Simulation summary

Formula & Space group & System & Theory & Remark & Result \\
\hline
kappa-Al₂O₃ & - & V_O, 4a site, fractional coordinates 0.02, 0.17, 0.14, growth limit where the defect forms most readily & r2SCAN with HSE06 band edges & - & defect formation energy at the valence band maximum (q = +2) -5.16 eV; defect formation energy at the valence band maximum (q = +1) -2.10 eV; defect formation energy at the valence band maximum (q = 0) 1.29 eV; defect formation energy at the valence band maximum (q = -1) 7.89 eV; defect formation energy at the valence band maximum (q = -2) 15.10 eV \\
Ba₂YC₂O₆F₃ & Pbcn, no. 60 & Zr_Y, optimal growth conditions for forming the defect & r2SCAN with HSE06 band edges & - & defect formation energy at the valence band maximum (q = +1) -3.06 eV; defect formation energy at the valence band maximum (q = 0) 2.25 eV; defect formation energy at the valence band maximum (q = -1) 8.13 eV; defect formation energy at the valence band maximum (q = -2) 14.69 eV; defect formation energy at the valence band maximum (q = -3) 20.50 eV \\
orthorhombic Ta₂ZnO₆ & - & Sm_Zn, optimal growth conditions for forming the defect & r2SCAN with HSE06 band edges & further charges may be stable & defect formation energy at the valence band maximum (q = +1) -2.52 eV \\
BaAlNbO5 & C2/c & interstitial H, in the growth that favours it most & r2SCAN with HSE06 band edges & - & defect formation energy at the valence band maximum (q = +1) -2.49 eV; defect formation energy at the valence band maximum (q = 0) 1.29 eV; defect formation energy at the valence band maximum (q = -1) 5.69 eV \\